compound; symmetry; case; theory; remark; strain component in the direction normal to (001) [%]
BiSc2InN4; P4/mmm; (001) biaxial strain, ε = +2%; GGA-PBEsol; -; -1.309
Sr3ZrHf2O9; P4/mmm; -3% biaxial strain in the (001) plane; GGA-PBEsol; -; 1.377
Sr2TiRuO6; I4/m; (001) biaxial strain, ε = +0.8%; GGA-PBE; -; -0.583
KCdSb; P4/nmm; (001) biaxial strain, ε = +3%; GGA-PBEsol; -; -2.342
Li6ZnO4; P4_2/nmc; (001) biaxial strain, ε = +1%; GGA-PBE; -; -0.484
SrMnCoAs2; I-4m2; (001) biaxial strain, ε = +1.6%; GGA-PBEsol; -; -4.349
CoCuAl3; I4mm; (001) biaxial strain, ε = -2%; GGA-PBEsol; -; 3.379
stannite Cu2CdSnSe4; I-42m; (001) biaxial strain, ε = +1%; GGA-PBEsol; doubtful; -1.296
Fe13Mn3; P4/mmm; (001) biaxial strain, ε = +0.75%; GGA-PBEsol; -; -0.792
ordered InP0.5As0.5; P-4m2; (001) biaxial strain, ε = +1.5%; GGA-PBE; -; -1.663
ZrCuSi2; P4/nmm; (001) biaxial strain, ε = -2%; GGA-PBE; -; 2.126
K2NiO2; I4/mmm; -2% biaxial strain in the (001) plane; GGA-PBEsol; -; 1.015